DFT (r2SCAN) run on half-Heusler SnAlLi finished: electron density of states mass = 0.91 m_e, effective density of conduction states at 300 K = 2.2e+19 per cm³, distance to the next conduction band = 0.26 eV, hole mass = 0.16 m_e, hole density of states mass = 0.74 m_e, effective density of valence states at 300 K = 1.6e+19 per cm³
DFT (r2SCAN) run on Zn2TiHf3 (P4/mmm) finished: volume = 18.6 Å³ per atom
DFT (r2SCAN) run on ZnBa4Si3 (Pmm2) finished: interband ε2 (3 eV) = 11, interband ε2 (5 eV) = 5.6
r2SCAN+rVV10 run on BiSnLa4Se2 (P2/m), tin-119 Mössbauer spectra finished: isomer shift against CaSnO3 or SnO2 (Sn) = 1.98 mm/s, quadrupole splitting (Sn) = -0.09 mm/s, field gradient Vzz (Sn) = 1.14 ×10²¹ V/m², field gradient's asymmetry (Sn) = 0.05